{"compound": "clean TiC(100) surface", "system": "ordered monolayer of the thiol C12H26S (R-SH → RS* + ½ H2, R = dodecyl), grafting density 3.57 molecules/nm², 1 per simulation cell", "method": "r²SCAN+rVV10 on rev-vdW-DF2 geometries", "remark": "this kind of calculation missed its lab check; such changes were mostly too negative", "overlayer-induced change in work function ΔW [eV]": -1.88}
{"compound": "2H-WS2", "space_group": "P63/mmc, hexagonal", "system": "pair made of a Mo-on-W substitution and a H interstitial, 2H polytype, at the measured lattice, charge -1, atom: Mo with 6 S at 2.37 to 2.73 Å, part of the defect", "method": "r2SCAN", "QTAIM atomic charge of Mo in the ground state [e]": 1.12}
{"compound": "free-standing single-layer hexagonal BN", "system": "one impact of a neutral 5 eV F atom, incident along the surface normal, aim point 0.1 Å from the topmost B, trajectory 0.10 Å from a top B and 1.38 Å from a top N, T = 0 K, depth measured down from the topmost host atom (negative above)", "method": "r²SCAN molecular dynamics", "remark": "one trajectory, not a mean", "projectile nearest-neighbour distance after 76.8 fs [Å]": 3.07}
{"compound": "sublimation Mg2(tBu)4(s) → Mg2(tBu)4(g)", "system": "molecular solid, P21/c, 4 f.u. per primitive cell", "method": "PBE0-D4//rev-vdW-DF2", "remark": "the same calculation in rev-vdW-DF2 missed its lab check on differences between like compounds", "energy of sublimation in the static-lattice approximation [kJ/mol]": 98.9, "Δ_subH at 298 K (approximated by static Δ_subE − 2RT) [kJ/mol]": 93.9, "D4 dispersion correction to the static sublimation energy [kJ/mol]": 112.7}
{"compound": "reaction H2* → 2 H* on Si-terminated MnP-type RhSi(011) (axes b < a < c) precovered with 12.6 Si per nm²", "system": "cell cross-section 1.58 nm^2", "method": "harmonic transition-state theory on RPBE//rev-vdW-DF2", "remark": "the search may have missed a lower arrangement of the layer", "log10 of the forward rate constant in s⁻¹ at 200 °C": 2.5, "log10 of the forward rate constant in s⁻¹ at 300 °C": 3.6, "log10 of the forward rate constant in s⁻¹ at 400 °C": 4.4, "base-10 logarithm of the per-site reverse rate constant in s⁻¹ at 300 °C and unit coverages": 2.3, "reactive sticking coefficient at 300 °C (log10)": -8.1}
{"compound": "transition state of the gas-phase oxidative addition Rh(Me-amd)(CO)2 + H2S → RhH(Me-amd)(SH)(CO)2", "system": "singlet path; Me-amd: N,N'-dimethylacetamidinate", "method": "ωB97X-D3(BJ)", "absolute frequency of the imaginary mode [1/cm]": 640, "overall charge on the first reactant's atoms by Hirshfeld (stockholder) partitioning [e]": 0.10}
{"compound": "MoBr4 + (CH3)3CNH2 → Mo((CH3)3CNH)Br3 + HBr (protonolysis, gas phase)", "method": "transition-state theory with Eckart tunneling on PW6B95-D3(BJ)//ωB97X-D3(BJ)", "remark": "the same calculation in ωB97M-V missed its lab check on rates", "log10 rate constant (cm3 molecule-1 s-1, 100 °C, high-P limit)": -20.6, "log10 rate constant (cm3 molecule-1 s-1, 200 °C, high-P limit)": -19.4, "log10 rate constant (cm3 molecule-1 s-1, 300 °C, high-P limit)": -18.5, "log10 rate constant (cm3 molecule-1 s-1, 400 °C, high-P limit)": -18.0}
{"compound": "bare Ru(0001)", "system": "band of the antisymmetric C-H stretch of CH3 bonded to Ru and Si (2 modes per cell) at the reacting site after the step SiHMe3 → SiMe3* + H*, 1.0 nm² cell", "method": "PBEsol", "remark": "not checked against measurements; the product may have lower forms", "out-of-plane IR intensity per cell [km/mol]": 0.0}
{"compound": "rutile TiO2", "space_group": "P42/mnm, tetragonal", "system": "Hg-on-Ti substitution, total magnetization (μB): 0 for q = 0, 1 for q = -1, metastable minimum for q = -1", "method": "DD-r²SCAN", "remark": "one charge is never the lowest (negative U); depends on the cell's size; such values missed their lab check", "vertical photoionisation energy for electron release from charge state -1 [eV]": 1.12}
{"compound": "one adsorbed S atom on an Pd(100) substrate", "method": "transition-state theory on PBEsol", "remark": "the same calculation in r2SCAN+rVV10 missed its lab check on barriers", "per-path rate constant for hopping in the lowest-barrier direction at 25 °C [s⁻¹]": 2e-11, "per-path rate constant for hopping in the lowest-barrier direction at 100 °C [s⁻¹]": 1e-06, "per-path rate constant for hopping in the lowest-barrier direction at 250 °C [s⁻¹]": 0.24, "per-path rate constant for hopping in the lowest-barrier direction at 400 °C [s⁻¹]": 230}
{"compound": "amorphous In-Ga mixed oxide with a molar In-to-Ga ratio of 1:5", "system": "Ga atom (bonded to 5 O; to 4 O without the defect; 3.79 Å from the defect) at an O vacancy with two H 3.9 and 4.1 Å away (charge 0; as two H on metals; the missing O was bonded to 3 Ga; the metals nearest to the vacant site are Ga at 2.1 Å, Ga at 2.1 Å, Ga at 2.8 Å, Ga at 2.9 Å and Ga at 2.9 Å)", "method": "r2SCAN", "remark": "not checked against measurements; a learned potential made the glass; includes a lasting rearrangement of the glass; with the core hole its sign may differ", "initial-state ΔBE(Ga 1s) vs. the Ga mean in the defect-free film [eV]": -0.11, "initial-state Ga 1s core-level binding energy shift relative to the same atom in the defect-free structure [eV]": -0.09}
{"compound": "alpha-Al2O3", "space_group": "R-3c", "system": "Cl on O's site next to Si on Al's site, in its lowest form at each charge", "method": "r2SCAN", "remark": "the pair may not be bound; not checked against measurements", "relaxation volume in charge state +2 with the Fermi level at the valence band maximum [Å3]": 10.7, "relaxation volume in charge state +2 with the Fermi level at the conduction band minimum [Å3]": 26.6, "strain derivative of the defect formation energy, dE_f/dε, for biaxial tension in the (001) plane, q = +2, E_F at the VBM [meV/%]": -92, "strain derivative of the defect formation energy for uniaxial stress along [100] (tensile strain positive), charge state +2, E_F at the VBM, minimum over defect orientations [meV/%]": -41, "maximum strain derivative of the defect formation energy over orientations, uniaxial tension along [100], charge state +2, Fermi level at the VBM [meV/%]": -19}